formula	space group	case	theory	remark	result
monoclinic Ta2VSe2S4	C2/m, No. 12	-	r2SCAN+rVV10	-	interlayer slip barrier per unit area 2.75 meV/Å^2; energy barrier for interlayer sliding at the more resistant gap if two exist 2.75 meV/Å^2
cubic In8SbAs7	F-43m, No. 216	native arsenic interstitial (As_{i})	r2SCAN+rVV10, against HSE06's band edges	-	deepest defect level measured from the nearest band edge 0.02 eV
orthorhombic Ba4Mn3O10	Cmce, No. 64	-	DFT (r2SCAN)	-	volume 14.0 Å³/atom
tetragonal NdBi2O4I	P4/mmm, No. 123	-	hybrid DFT (HSE06)	4f levels left out	calculated bandgap 2.04 eV
hexagonal tungsten dinitride (WN2)	P6422, No. 181	-	r2SCAN, without spin-orbit coupling, at 300 K	-	electron DOS mass 0.30 mₑ; hole density-of-states effective mass 1.95 mₑ
tetragonal DyPdAuSi2	I-4m2, No. 119	-	DFT (r2SCAN)	-	crystallographic density Dx 9.91 g cm⁻³; decomposition energy (negative if stable) -16 meV atom⁻¹; N(EF) 0.29 per eV per atom
Rb3I2Br	Immm	(101) surface	r2SCAN+rVV10	-	surface formation energy 0.22 J/m2
tetragonal BaPd2Zn2(001)	I4/mmm, No. 139	-	DFT (r2SCAN)	perhaps lowered by a distortion	surface formation energy 0.88 J/m2